Calculated properties

orthorhombic HfTi$_2$SiO$_8$ (space group Imm2, orthorhombic), Si$_{Ti}^{0}$ defect (site 1 of 2), cell size N$_{atoms}$ = 48 by r²SCAN (remark: doubtful: the cell's symmetry or starting geometry may have kept it from a lower structure) → average outward breathing displacement of the defect's nearest neighbours -0.129 angstrom, maximum host-atom displacement Δr$_{max}$ 0.152 angstrom